Computed values

hydroxylated ($\bar{1}$11) face of monoclinic-phase HfO$_2$ bearing 2.3 terminal and 2.3 bridging OH groups per square nanometer, C atom (bonded to 3 H and N; one of 2 alike) of intact adsorbed SiH3(NMe2), surface coverage 0.76 nm⁻²; r²SCAN+rVV10; length of the shortest carbon–hydrogen bond 1.09 Å; longest C–H bond length 1.10 Å; C–N bond length 1.48 Å; perpendicular height above the outermost heavy atom of the adsorbate-free substrate 1.2 Å
clean ($\bar{1}$11)-oriented monoclinic ZrO$_2$ surface, C atom (in C4H9S; bonded to 2 H and 2 C; 2.7 Å above the adsorbate-free surface's top heavy atom) of reacted BuSH (split into C4H9S (on Zr) and H (on O)), surface coverage 0.75 nm⁻²; r²SCAN+rVV10 (remark: other products may be lower); length of the shortest carbon–hydrogen bond 1.09 Å; longest C–H bond length 1.10 Å; carbon–carbon bond length 1.52 Å
(101) face of alpha-cristobalite SiO$_2$ carrying 4.9 hydroxyls per square nanometre as single silanols, C atom (in a molecule with no bond to the surface; bonded to 3 H and N; one of 2 alike) of intact adsorbed Me2NNH2, surface coverage 0.61 nm⁻²; r²SCAN+rVV10; length of the shortest carbon–hydrogen bond 1.09 Å; longest C–H bond length 1.10 Å; C–N bond length 1.46 Å; perpendicular height above the outermost heavy atom of the adsorbate-free substrate 2.5 Å
pristine Cu(111), C atom (bonded to 2 H and 2 C; one of 2 alike) of intact adsorbed 3-hexyne, surface coverage 0.67 nm⁻²; r²SCAN+rVV10; length of the shortest carbon–hydrogen bond 1.09 Å; longest C–H bond length 1.10 Å; shortest C-C bond distance 1.52 Å; d$_{max}$(C–C) 1.53 Å; perpendicular height above the outermost heavy atom of the adsorbate-free substrate 2.8 Å
pristine wurtzite ZnO(10$\bar{1}$0), C atom (in C2H6Al; bonded to 3 H and Al, and to Zn of the surface) of the adsorbed product of the step AlMe3 → AlMe2* + Me*, surface coverage 0.75 nm⁻²; r²SCAN+rVV10 (remark: the product may have lower forms); length of the shortest carbon–hydrogen bond 1.10 Å; longest C–H bond length 1.11 Å; C–Al bond length 2.07 Å; C–Zn bond length to the surface 2.26 Å; perpendicular height above the outermost heavy atom of the adsorbate-free substrate 2.1 Å
amorphous Ta$_2$O$_5$ surface at a coverage of 4.7 OH per nm², C atom (in C6H16HfN2; bonded to 3 H and N; one of 2 alike) of the adsorbed product of the step O-H* + O-Hf(NEtMe)3* → (O)2Hf(NEtMe)2* + HNEtMe (earlier: Hf(NEtMe)4 binds at O-H and loses NEtMe as HNEtMe), surface coverage 0.79 nm⁻²; r²SCAN+rVV10 (remark: one small patch, and a learned potential made the glass; the surface is metastable, as it has a lower form; the product may have lower forms); length of the shortest carbon–hydrogen bond 1.09 Å; longest C–H bond length 1.10 Å; C–N bond length 1.45 Å; perpendicular height above the outermost heavy atom of the adsorbate-free substrate 2.4 Å
H-terminated Si(100)-(2×1) (one H per dimer atom), C atom (in C7H9Mn; bonded to 2 H and 2 C) of the adsorbed product of the step Si-H* + Mn(EtCp)2 → Si-Mn(EtCp)* + EtCpH, surface coverage 0.85 nm⁻²; r²SCAN+rVV10 (remark: the product may have lower forms); length of the shortest carbon–hydrogen bond 1.09 Å; longest C–H bond length 1.10 Å; shortest C-C bond distance 1.50 Å; d$_{max}$(C–C) 1.53 Å; perpendicular height above the outermost heavy atom of the adsorbate-free substrate 3.8 Å
bare W(110), C atom (bonded to 3 H and N; one of 9 alike) of intact adsorbed Ta(NMe2)5, coverage 0.88 per nm²; r²SCAN+rVV10 (remark: partly dissociated, with a bond stretched by over 18%; at best metastable, as a reacted form is lower); length of the shortest carbon–hydrogen bond 1.09 Å; longest C–H bond length 1.11 Å; C–N bond length 1.46 Å; perpendicular height above the outermost heavy atom of the adsorbate-free substrate 2.8 Å
bare 4H-SiC(11$\bar{2}$0), C atom (in C2H5Zn; bonded to 2 H, C and Zn, and to Si of the surface) of reacted ZnEt2 (split into C2H5Zn (on C and Si) and C2H5 (on Si)), surface coverage 0.93 nm⁻²; r²SCAN+rVV10 (remark: other products may be lower); length of the shortest carbon–hydrogen bond 1.10 Å; longest C–H bond length 1.11 Å; carbon–carbon bond length 1.53 Å; C–Zn bond length 2.04 Å; C–Si bond length to the surface 2.20 Å; perpendicular height above the outermost heavy atom of the adsorbate-free substrate 2.0 Å
hydroxylated h-La$_2$O$_3$(0001) with 10.0 OH nm⁻², C atom (in C12H29N3Ta; bonded to 2 H, N and C; 2.4 Å above the adsorbate-free surface's top heavy atom; one of 3 alike) of the adsorbed product of the step O-H* + Ta(NtBu)(NEt2)3 → O-Ta(NtBu)(NEt2)2* + HNEt2, surface coverage 0.83 nm⁻²; r²SCAN+rVV10 (remark: one of several forms of this termination; the surface is metastable, as it has a lower form; the product may have lower forms); length of the shortest carbon–hydrogen bond 1.09 Å; longest C–H bond length 1.10 Å; C–N bond length 1.46 Å; carbon–carbon bond length 1.53 Å